Simulation summary

## Pm-3n Mo3Si(100) on P-6m2 WN(0001)
r²SCAN+rVV10 results
separation work: 5.76 J m⁻²
minimum interfacial distance: 2.38 Å
contact potential Vc: -1.22 eV

## tetragonal AlInP2(100) [zincblende (110)]/monoclinic Li3TaO4(001) stack
r²SCAN+rVV10 results
separation work: 0.978 J m⁻²
minimum interfacial distance: 1.82 Å
interface dipole barrier: 1.69 eV

## scheelite-type HfGeO4(112)/4H-CdBr2(0001) [4H polytype] stack, fit 2
r²SCAN+rVV10 results
separation work: 0.266 J m⁻²
minimum interfacial distance: 3.08 Å
interface dipole barrier: 0.133 eV

## hexagonal Zn(0001)/tetragonal TaO2(100) stack, fit 3
r²SCAN+rVV10 results
separation work: 0.420 J m⁻²
minimum interfacial distance: 2.03 Å
contact potential Vc: -0.245 eV

## orthorhombic Mo2C(010)/cubic LaPd3(110) stack
r²SCAN+rVV10 results
separation work: 3.46 J m⁻²
minimum interfacial distance: 2.07 Å

## cubic BP(110)/hexagonal BeO(11-20) stack
r²SCAN+rVV10 results
separation work: 0.286 J m⁻²
minimum interfacial distance: 2.99 Å
interface dipole barrier: -0.00925 eV

## orthorhombic LaAsTe(001)/cubic CsCl(110) stack, fit 2
r²SCAN+rVV10 results
separation work: 0.467 J m⁻²
minimum interfacial distance: 2.90 Å
interface dipole barrier: 1.41 eV

## cubic PrB6(111)/fcc Au(111) stack
r²SCAN+rVV10 results
separation work: 1.98 J m⁻²
minimum interfacial distance: 2.36 Å
contact potential Vc: -1.08 eV

## W-terminated WC(0001) covered by CuAu(101)
r²SCAN+rVV10 results
ideal work of separation (W_sep): 3.95 J m⁻²
W_adh (upper limit 2 × metal surface energy): 2.81 J m⁻²
contact angle: 0 degrees
equilibrium interface separation deq: 2.23 Å

## rhombohedral MoS2(0001)/rhombohedral GeSb2Te4(0001) stack
r²SCAN+rVV10 results
separation work: 0.277 J m⁻²
minimum interfacial distance: 3.55 Å
interface dipole barrier: 0.190 eV

## cubic CdTe(111)B/rhombohedral Al2O3(0001) stack, fit 2
r²SCAN+rVV10 results
separation work: 1.08 J m⁻²
minimum interfacial distance: 2.26 Å
interface dipole barrier: -1.03 eV

## triclinic HfZrO4(001) [baddeleyite (001)]/rhombohedral Bi2Te2S(0001) stack
r²SCAN+rVV10 results
separation work: 0.328 J m⁻²
minimum interfacial distance: 3.05 Å
interface dipole barrier: 0.345 eV

## cubic TiN(100)/monoclinic HgCdO2(100) stack
r²SCAN+rVV10 results
remark: this method failed a lab check: work of separation
separation work: 1.78 J m⁻²

## hexagonal Tb(10-11)/tetragonal Zr3Te(101) stack
r²SCAN+rVV10 results
separation work: 2.31 J m⁻²
minimum interfacial distance: 2.95 Å
contact potential Vc: -0.302 eV

## tetragonal PrSF(001)/hexagonal WSe2(0001) stack
r²SCAN+rVV10 results
separation work: 0.301 J m⁻²
minimum interfacial distance: 3.60 Å
interface dipole barrier: 0.0514 eV

## orthorhombic Si2N2O(010)/rhombohedral B(10-11) stack
r²SCAN+rVV10 results
separation work: 4.29 J m⁻²
minimum interfacial distance: 1.46 Å
interface dipole barrier: -0.960 eV

## perovskite PrScO3(101)/orthorhombic AgCuS(010) stack
r²SCAN+rVV10 results
separation work: 1.16 J m⁻²
minimum interfacial distance: 1.82 Å
interface dipole barrier: -2.01 eV

## orthorhombic SrSnO3(001)/tetragonal CuGaSe2(110) stack
r²SCAN+rVV10 results
separation work: 1.14 J m⁻²
minimum interfacial distance: 1.89 Å
interface dipole barrier: -0.974 eV

## hexagonal ScAl3C3(0001)/hexagonal GaN(11-20) stack
r²SCAN+rVV10 results
separation work: 1.93 J m⁻²
minimum interfacial distance: 2.09 Å
interface dipole barrier: -2.01 eV

## hexagonal WN(10-12)/orthorhombic Sc2Te3(001) stack, fit 2
r²SCAN+rVV10 results
remark: this method failed a lab check: work of separation
separation work: 1.52 J m⁻²

## tetragonal V3B2(100)/orthorhombic CaSc2O4(100) stack
r²SCAN+rVV10 results
remark: this method failed a lab check: work of separation
separation work: 2.20 J m⁻²

## trigonal CaMg2Sb2(10-11)/TiO2(100) [P42/mnm] stack
r²SCAN+rVV10 results
separation work: 0.828 J m⁻²
minimum interfacial distance: 1.99 Å
interface dipole barrier: -1.34 eV

## Al-terminated Ti2AlN(0001) covered by Cr(110)
r²SCAN+rVV10 results
ideal work of separation (W_sep): 3.60 J m⁻²
W_adh (upper limit 2 × metal surface energy): 3.60 J m⁻²
contact angle: 81.4 degrees
equilibrium interface separation deq: 2.20 Å

## cubic LiBr(110)/tetragonal CuGaS2(110) stack
r²SCAN+rVV10 results
separation work: 0.654 J m⁻²
minimum interfacial distance: 2.51 Å
interface dipole barrier: -0.935 eV